Mg3Al (Pm-3m) | PET-OMat-S (machine-learned potential) | longitudinal sound velocity vl (polycrystalline): 5.602 km s⁻¹ | shear sound speed (polycrystalline): 3.182 km s⁻¹ | θD^el: 381.6 K
Pb3SeO6 (Cmcm), on the lattice of Pb3SO6 | r²SCAN+rVV10 (remark: doubtful) | hole effective mass (harmonic mean over directions): 2.622 m₀
ordered Si0.5Ge0.5 (P-3m1) | DFT-r2SCAN | polycrystalline shear modulus in the Voigt-Reuss-Hill approximation: 62.55 GPa | Young's modulus (Voigt–Reuss–Hill average): 150.7 GPa | elastic tensor component C11: 176.8 GPa | elastic tensor component C12: 46.84 GPa | elastic tensor component C13: 30.68 GPa
VW2N3 (R32), R32 order with 42% unlike pairs | DFT (LDA) | density of states within about 0.4 eV of the Fermi energy: 0.478 states/eV per atom | total energy with respect to the R32 configuration with 67% unlike-atom pairs: 18.00 meV atom⁻¹